First-principles data

With rev-vdW-DF2, we obtain for a stepped Rh(211) slab with one Zr-for-Rh substitution in its topmost atomic plane a height of Zr above the clean surface's top atoms of 0.15 Å, a displacement of Zr from the lattice site of 0.22 Å, a distance from Zr to the nearest Rh of 2.60 Å, a Bader charge of Zr of 1.44 e and a largest displacement of a host atom of 0.06 Å.
With rev-vdW-DF2, we obtain for Zr_Si in RhSi(011) (MnP type, Si termination, depth 1.4 Å) (b < a < c setting) (remark: a whole plane shifted sideways, so it may depend on the slab's size) a height of Zr above the clean surface's top atoms of -1.52 Å, a displacement of Zr from the lattice site of 0.63 Å, a distance from Zr to the nearest Rh of 2.54 Å, a distance from Zr to the nearest Si of 2.81 Å, a Bader charge of Zr of 1.54 e and a largest displacement of a host atom of 0.65 Å.